DFT results

| compound | symmetry | case | method | remark | result |
|---|---|---|---|---|---|
| Mg₃Ag₁₂In | P4/mmm, No. 123 | - | r2SCAN | - | density of states at the Fermi energy 0.27 per eV per atom |
| Na₂CdNiF₆ | P2₁/c, No. 14 | - | r2SCAN+U | - | average electron effective mass 0.55 mₑ |
| AgAuSe | Cc, No. 9 | - | r2SCAN+rVV10 | - | volume per atom 25 A^3/atom |
| C₁₄H₁₈BrNO₃ | P1̄, No. 2 | - | r2SCAN+rVV10 shifted to the HSE06 gap | - | long-wavelength limit of the optical refractive index n_∞ 1.69; optical permittivity ε_opt 2.85; refractive index at a wavelength of 589 nm 1.73; birefringence Δn at long wavelengths 0.279; optical birefringence at 589 nm 0.320; constringence 24 |
| scheelite-type HfSiO4 | I41/a | - | r2SCAN | - | bulk modulus K 257 GPa |
| RbHB₂P₂O₉ | P2₁/c, No. 14 | - | r2SCAN | - | bulk modulus K 37 GPa |
| Bi₄As₃S | Pm, No. 6 | - | r2SCAN+rVV10 | - | Im ε_inter at ħω = 3 eV 13; Im ε_inter at ħω = 5 eV 3.0 |
| TaNb₂Pd₈ | C2/m, No. 12 | - | r2SCAN | - | Im ε_inter at ħω = 0.5 eV 73; Im ε_inter at ħω = 0.75 eV 46; Im ε_inter at ħω = 1 eV 37; Im ε_inter at ħω = 1.25 eV 33; Im ε_inter at ħω = 1.5 eV 28; Im ε_inter at ħω = 2 eV 27 |
| Li3CeY2S6 | C2/m | - | r2SCAN | - | mean Bader effective charge Q_B of Li 0.91 e; mean Bader effective charge Q_B of Ce 1.86 e; mean Bader effective charge Q_B of Y 2.02 e; mean Bader effective charge Q_B of S -1.44 e |
| Zr2TaRu5Si2 | P4/mbm | 99Ru Mössbauer spectrum | r2SCAN | - | average Mössbauer isomer shift (IS) referenced to ruthenium metal -0.22 mm/s |
| Zr₂Pt₂Zn | P4/mbm, No. 127 | - | r2SCAN | - | Im ε_inter at ħω = 3 eV 17; Im ε_inter at ħω = 5 eV 9.3 |
| FrPrSe4 | P4/nbm | - | r2SCAN+rVV10 | 4f levels left out | E above hull 0.0 meV per atom; crystallographic density D_x 5.97 g cm⁻³; SOC-corrected formation energy -1.366 eV per atom |
| K₃Ce₂AcS₆ | C2/m, No. 12 | - | r2SCAN+rVV10 shifted to the HSE06 gap | - | index of refraction at 589 nm for light polarized perpendicular to the ab-plane 1.96; refractive index along the b axis at 589 nm 2.07; a-axis refractive index at 589 nm 2.07 |
| Pd₁₂Zn₃In | P4/mmm, No. 123 | - | r2SCAN | - | Im ε_inter at ħω = 0.5 eV 86; Im ε_inter at ħω = 0.75 eV 56; Im ε_inter at ħω = 1 eV 27; Im ε_inter at ħω = 1.25 eV 18; Im ε_inter at ħω = 1.5 eV 18; Im ε_inter at ħω = 2 eV 20 |
| SnGeSe₃ | P3̄1m, No. 162 | - | r2SCAN+rVV10 | - | Im ε_inter at ħω = 3 eV 10; Im ε_inter at ħω = 5 eV 12 |
| Ca2RuZn6 | P-3m1 | 99Ru Mössbauer spectrum | r2SCAN | - | Ru IS vs. Ru metal -0.39 mm/s; Ru quadrupole coupling constant 0.09 mm/s; principal EFG component V_zz at the Ru site 1.15 ×10²¹ V/m²; EFG asymmetry parameter η at the Ru site 0.00 |